r2SCAN gives the 193Ir nuclear gamma resonance (NGR) spectrum of Y₂Ir₅GeB₂ [#127] an average Mössbauer isomer shift (IS) referenced to iridium metal of -0.25 mm/s.
HSE06 predicts that Mg₃Si₂As₄ [#15] has a computed minimum vertical gap between the valence and conduction bands of 1.38 eV and a computed band gap with SOC of 1.17 eV.
r2SCAN+rVV10 gives Cs₂PO₄ [#11] a hull distance of 120 meV per atom, an energy of cohesion of 4.53 eV atom⁻¹ and a ρ_calc of 3.89 g/cm³.
r2SCAN predicts that the lanthanum nickel antimonide LaNiSb₂ [#139] has a ρλ along the worst axis of 55.7 ×10⁻¹⁶ Ω m².
r2SCAN+rVV10 predicts that Ba₃Br₅Cl [#15] has a computed minimum vertical gap between the valence and conduction bands of 5.16 eV.
r2SCAN shifted to the HSE06 gap gives CuScOSe [#17] an index of refraction for a-polarized light (589 nm) of 2.71, a b-axis refractive index at 589 nm of 2.69 and a refractive index for 589 nm light polarised parallel to the c-axis of 2.68.
r2SCAN+rVV10 predicts that C14H12BrNO2 [Pc] has an average C Bader charge of 0.18 e, an average H Bader charge of 0.11 e, an average O Bader charge of -1.19 e, an average N Bader charge of -1.32 e and an average Br Bader charge of -0.10 e.
r2SCAN+rVV10 shifted to the HSE06 gap gives TaNS [#166] a computed onset–gap separation (E_onset − E_gap) of 0.03 eV, an optical absorption edge at 10 μm⁻¹ (direct transitions only) of 1.99 eV, a 589 nm absorption coefficient due to k-conserving transitions of 15 per μm and an ideal solar cell efficiency for a 0.5 μm thick absorber with direct absorption only of 30.6 %.
r2SCAN predicts that intermetallic LaY₃Sc [#15] has a net magnetic moment μ of 0.00 μB/atom.
r2SCAN predicts that HgCo(SCN)4 [I-4] has a computed minimum vertical gap between the valence and conduction bands of 1.95 eV and a computed band gap with SOC of 1.86 eV.
r2SCAN predicts that Hf2NbSn [P4/mmm] has an optical absorption per unit volume of a small spherical particle in water between 400 and 700 nm of 12 μm²/μm³ and an optical absorption per unit volume of a small spherical particle in water between 700 and 1350 nm of 4.9 μm²/μm³.
r2SCAN+rVV10 predicts that MnC₁₂N₄H₈Se₂Cl₂ [#2] has a principal EFG component Vzz at the Cl site of -4.90 ×10²¹ V/m², an EFG asymmetry parameter η at the Cl site of 0.51, an absolute value of the nuclear quadrupole coupling constant of chlorine of 9.68 MHz and a highest nuclear quadrupole resonance frequency of chlorine of 5.05 MHz.
r2SCAN gives the lithium yttrium scandium sulfide LiYSc₄S₈ [#160] a VB1–VB2 splitting of 0.00 eV.
r2SCAN gives the yttrium niobium nitride YNb₂N₄ [#63] a cell volume per atom of 11.7 Å³ per atom.
r2SCAN gives intermetallic Ca₃MnNi₈ [#160] an average QTAIM atomic volume of Ca of 12.0 Å³, an average QTAIM atomic volume of Mn of 14.0 Å³ and an average QTAIM atomic volume of Ni of 15.2 Å³.
r2SCAN predicts that the barium gallium rhodium oxide Ba₅GaRh₂O₁₁ [#62] has a hull distance of 0.0 meV per atom, an energy of cohesion of 5.14 eV atom⁻¹ and a ρ_calc of 6.21 g/cm³.
r2SCAN gives the platinum silicide PtSi [#63] an average QTAIM atomic volume of Pt of 22.4 Å³ and an average QTAIM atomic volume of Si of 9.7 Å³.
r2SCAN shifted to the HSE06 gap gives the calcium osmium hydride Ca₂OsH₆ [#225] a zero-frequency electronic refractive index of 2.09, a high-frequency relative permittivity of 4.36, a n at 589 nm of 2.14, a Vd of 28, an optical absorption edge at 1 μm⁻¹ (direct transitions only) of 4.62 eV and a computed onset–gap separation (E_onset − E_gap) of 0.63 eV.
r2SCAN predicts that the hafnium gallium antimonide Hf₂GaSb₃ [#115] has an optical absorption per unit volume of a small spherical particle in water between 400 and 700 nm of 9.3 μm²/μm³ and an optical absorption per unit volume of a small spherical particle in water between 700 and 1350 nm of 5.9 μm²/μm³.
r2SCAN predicts that TlTa(PO₄)₂ [#12] has a hull distance of 0.0 meV per atom, an energy of cohesion of 5.77 eV atom⁻¹, a ρ_calc of 5.05 g/cm³ and a formation enthalpy with spin-orbit coupling of -2.456 eV atom⁻¹.
r2SCAN+U gives the strontium cobalt titanium oxide Sr₂CoTiO₆ [#225] a C11 of 314 GPa, a C12 of 120 GPa and a C44 of 126 GPa.
r2SCAN predicts that intermetallic Y₄CuAg [#123] has a CIELAB lightness L* of 76, an a* of 1, a color parameter b* of 4 and a C*ab of 4.
r2SCAN+rVV10 predicts that Pb₃BrCl₅ [#12] has a hull distance of 88 meV per atom, an energy of cohesion of 3.24 eV atom⁻¹, a ρ_calc of 4.83 g/cm³ and a formation enthalpy with spin-orbit coupling of -1.210 eV atom⁻¹.
r2SCAN+rVV10 gives the barium bismuth sulfide Ba₂Bi₂S₅ [#12] an effective mass of electrons of 0.41 m₀.